r2SCAN on HSE06 geometries predicts that Cl on O's site next to La on Zr's site in monoclinic ZrO2 (P21/c) (charge +1, spin 1/2, on the O site with 3 Zr at a mean 2.09 Å, about C1 symmetry, nucleus: Zr with 6 O at 2.03 to 2.32 Å and 1 Cl at 2.49 Å, 2.32 Å from the atom with the most spin) (remark: this charge is never the stable one; the isotropic part is numerically unsure by about 3 MHz; the isotropic part lacks core polarization; in a test radical the isotropic part was over 25% off the all-electron value) has an isotropic ⁹¹Zr hyperfine coupling a of 6.42 MHz. HISS predicts that a Cr atom occupying a Si lattice site in sinoite (Si2N2O) (total magnetic moment 3 μB for q = -1 and 4 μB for q = -2) has a mass-weighted displacement ΔQ between the charge states (-1/-2) of 1.66 amu^½ Å and a largest displacement of an atom between the charge states (-1/-2) of 0.18 Å. RPBE predicts that GeTe (R3m, #160) (polar rhombohedral structure, shear on the (0001) plane along [-12-10], other stress components relaxed) (remark: past the peak, where the crystal may have given way) has a true shear stress (at 7.4% shear strain) of 0.59 GPa. r2SCAN+rVV10 predicts that one N2 molecule in vitreous Na2Si2O5 (solute at rest in its lowest-energy site in one amorphous cell, centred 2.92 Å from the nearest atom of the solute-free host, minimum solute–host separation r(N–Na) = 2.46 Å) (remark: a learned potential made the glass; bonds of the glass change) has a Bader charge of the molecule of -0.03 e, a bond length in the molecule of 1.111 Å, a largest displacement of an atom of the glass of 1.44 Å and a strain energy of the glass of 0.05 eV. harmonic transition-state theory on optB88-vdW//rev-vdW-DF2 gives the step NH3* + F* → NH2* + HF* on tetragonal MoSi2(110) terminated by Mo/Si (remark: the same calculation in rev-vdW-DF2 missed its lab check on barriers) a log10 of the forward rate constant in s⁻¹ (200 °C, per site at unit coverages) of -1.2, a log10 of the forward rate constant in s⁻¹ (300 °C, per site at unit coverages) of 1.1, a log10 of the forward rate constant in s⁻¹ (400 °C, per site at unit coverages) of 2.7 and a log10 of the backward rate constant in s⁻¹ (300 °C, per site at unit coverages) of 10.3. r2SCAN+rVV10 + transition-state theory with a kT/h prefactor gives a Si dangling bond backed by two O and one Si near the SiO2/Si(110) interface (1.4 Å into the amorphous SiO2 from interface 1, total charge 0, reaction: Si-Cl + H2O → Si-OH + HCl) (remark: one path at one site in one model; a higher saddle may be missing; not checked against measurements) a log10 of the zero-point-corrected forward rate per second (at 125 °C) of -0.8, a log10 of the zero-point-corrected forward rate per second (at 400 °C) of 5.1, a log10 of the zero-point-corrected reverse rate per second (at 125 °C) of -2.4 and a log10 of the zero-point-corrected reverse rate per second (at 400 °C) of 4.1. HSE06 hybrid DFT predicts that Ti on La's site in hexagonal La2O3 (P-3m1) (charge +2, spin 1/2, about Cs symmetry, nucleus: O with 1 Ti at 1.83 Å and 3 La at 2.57 to 2.79 Å, 2.97 Å from the atom with the most spin, mean of 2 alike) has a principal ¹⁷O hyperfine value (smallest in size) of 0.05 MHz, a principal ¹⁷O hyperfine value (middle in size) of 0.26 MHz, a principal ¹⁷O hyperfine value (largest in size) of -16.0 MHz and a core-polarization part of the isotropic ¹⁷O hyperfine coupling of 4.51 MHz. r2SCAN with HSE06 band edges predicts that a Pb atom occupying a Hf lattice site in ordered Hf0.5Zr0.5O2 (P2_1, #4) (atomically ordered alloy) has a zero phonon line (hole capture at charge -2) of 2.86 eV, a relaxation energy (hole capture at charge -2) of 0.81 eV, a mean phonon energy (hole capture at charge -2) of 63 meV, a lower bound on the Huang Rhys factor (hole capture at charge -2) of 12.9, a classical barrier to nonradiative capture (hole capture at charge -2) of 1.31 eV and an emission width at 300 K (hole capture at charge -2) of 0.58 eV.